Computed values

We ran HSE06 ΔSCF on a Hf atom (bonded to 6 O at 1.97 to 2.34 Å and 1 H at 2.03 Å; bonded to the added H; 1.2 Å into the amorphous HfO2 from the SiO2/HfO2 interface nearest the channel's lower face) at interstitial H (charge -1; 0.6 Å into the amorphous SiO2 from the SiO2/HfO2 interface nearest the channel's lower face) in a stack of HfO2/SiO2 on Si(110) (remark: atoms' shifts narrowly missed their lab check; one small model of the interface; a final state kept from drawing electrons into an empty level; the frozen core made Hf's shifts 21% too large in test molecules) and found that its Hf 4f XPS peak shift toward higher binding energy from the average position inside the amorphous HfO2 before the defect is introduced is -0.63 eV.
When the H_i-V_O associate in zircon-type hafnium silicate (charge -3, atom: Hf with 1 H at 1.87 Å, 6 O at 2.21 to 2.73 Å, 1 Si at 2.52 Å and 1 Hf at 3.05 Å, 1.5 Å from the defect) is calculated with HSE06 ΔSCF on r2SCAN geometries (remark: such values missed their lab check, which had only other elements; the frozen core may make Hf's shifts 10 to 20% too large), the binding-energy shift of the Hf 4f photoemission peak from its position in the defect-free material is -4.18 eV.